Simulation summary

Formula  Symmetry  Case  Theory  Remark  Result  experiment
CoNiSi<sub>2</sub>  Pmc2<sub>1</sub>, No. 26  -  PBE  -  density of states within about 0.2 eV of the Fermi level 0.340 states/eV per atom  -
AuGeSc  P6<sub>3</sub>mc, No. 186  neutral Sc monovacancy, 36-atom supercell, elemental reference states  PBEsol  -  defect formation energy 2.64 eV  -
Cd<sub>2</sub>HgSeTe<sub>2</sub>  P3m1, No. 156  -  PBEsol  -  lattice constant a 4.508 Å; lattice constant c 11.02 Å  -
Hf<sub>4</sub>S<sub>12</sub>SnTi  P-1, No. 2  -  MACE-MPA-0+D3(BJ) (machine-learned potential)  -  volume 21.3 Å³ per atom  -
tetragonal OSn  -  free-standing 2D crystal, 1 monolayer  PBE+D3  doubtful: it includes the strain energy of another functional's geometry  energy of formation -1.12 eV per atom  -
ZrSiS  Cmme  Se substituting for S, under +1.6% of biaxial strain in the (110) plane, 1 in 8  PBE  -  theoretical gap between filled and empty levels 0.000 eV  -
Al<sub>3</sub>HfNi<sub>3</sub>Zr<sub>2</sub>  Amm2, No. 38  (010) slab, 11.8 Å thick film  PBEsol  -  density of states within about 0.2 eV of the Fermi level 0.640 states/eV per atom  -
GeNiRuSi  Pm, No. 6  -  r²SCAN  -  volume 13.4 Å³ per atom  -
InSn<sub>3</sub>  I4/mmm, No. 139  -  revPBE  doubtful  energy of mixing from In and Sn in the I4/mmm structure -1.268 meV/atom  -
Ba<sub>2</sub>MoO<sub>6</sub>Zn  Fm-3m, No. 225  -  PBE  -  lattice constant a 8.193 Å; density 6.425 g/cm³; mean distance to the nearest neighbour 2.153 Å; shortest distance between two atoms 1.939 Å  a = 8.103 Å
FePd  R-3m, No. 166  (11-20) slab, 5.3 Å thick film  LDA  doubtful: it includes the strain energy of another functional's geometry  surface energy 2.39 J/m²  -
Hf2CoAuSn2  R3m  -  MACE-MPA-0 (machine-learned potential)  -  bulk modulus 128 GPa  -